Simulation summary

PbSnSSe (P21/m), (010) surface, 8.4 Å film / TPSS / ionization potential: 4.7 eV
PdSiS3 (C2/m), Fe_Pd, substitution level 1/6 / r2SCAN+rVV10 (remark: doubtful) / a: 13.76 Å / c lattice constant: 9.103 Å / average distance from the dopant site to its 4 nearest neighbors: 2.398 Å / atomic volume change ΔΩ/Ω0: 0.578 %
In4CuAg2 (C2/m) / PET-MAD-S 1.6 (machine-learned potential) / V/N: 21 A^3/atom
NiS2, (100) slab, roughly 9 Å in thickness, outermost S sites occupied by Se / HSE06 / electron work function: 5.1 eV
CdI2-type SiS2 (P-3m1), Cu substituting for Si, 1 in 9 / rev-vdW-DF2 / energy of substitution: 2.2 eV
Nb3Se2 (I4/mmm), nanosheet, 1L / optB88-vdW / theoretical energy gap: 0.0 eV
Ag5IrSc6 (Cmmm) / PET-OMAD-S (machine-learned potential) / formation enthalpy: -0.4 eV/atom
Nb2Ti2CN3 (P4/mmm), neutral Nb_Ti (next to 6 N), vs. pure elements, 32 atoms/cell / PET-OMat-S (machine-learned potential) / defect formation energy: 1.6 eV